Simulation summary

* the gas-phase ligand exchange ScBr3 + SiF4 → ScBr2F + SiBrF3: ωB97X-D3(BJ) transition-state entropy at 298 K and 1 bar (relative to the separated reactants, singlet path) -160.0 J/(mol K), zero-point contribution to the transition-state enthalpy (relative to the separated reactants, singlet path) 1.7 kJ/mol